DFT results

Calculations on the (100) surface of spinel MnCr2S4 in Fd-3m (ending in half a plane of Mn over 2 S, from the bulk band edges) with HSE06 yield an IP of 6.88 eV.

Calculations on the AgCd<sub>2</sub>AlTe<sub>4</sub>(1 0 1) surface in I-42m (terminated by a half-occupied layer of Ag, with Te beneath, from the bulk band edges) with r2SCAN+rVV10 yield an IP of 5.42 eV.

Calculations on the ternary skutterudite Rh<sub>2</sub>Ge<sub>3</sub>Se<sub>3</sub>(11-20) surface in R-3 (terminated by a half-occupied layer of Rh<sub>4</sub>Ge<sub>2</sub>Se<sub>2</sub>, with Ge<sub>2</sub>Se<sub>2</sub> beneath, from the bulk band edges) with HSE06 yield an IP of 4.71 eV.

Calculations on the (20-1) surface of CoC2O4·2H2O in C2/c (ending in CoC2O4 over 2 H, from the bulk band edges) with r2SCAN+U+rVV10 yield an IP of 6.10 eV.

Calculations on the Pb<sub>3</sub>SI<sub>3</sub>Br(0 0 1) surface in P2<sub>1</sub>/m (I-terminated, with Br beneath, from the bulk band edges) with HSE06 yield an IP of 6.24 eV.

With HSE06, we obtain for the Ba<sub>2</sub>GeSb<sub>4</sub>S<sub>10</sub>(1 0 1) surface in P4<sub>2</sub>/mbc (terminated by a half-occupied layer of Ba, with a half-occupied layer of S, a half-occupied layer of Ba and SbS beneath, from the bulk band edges) an IP of 5.00 eV.

With r2SCAN, we obtain for the beta-lead tellurite(1 0 0) surface (O-terminated, with O and Pb<sub>2</sub>Te<sub>2</sub> beneath, from the bulk band edges) an IP of 5.83 eV.

Calculations on the (010) surface of Mg2OS in Pmmn (ending in Mg2OS over Mg2OS, from the bulk band edges) with HSE06 yield an IP of 5.26 eV.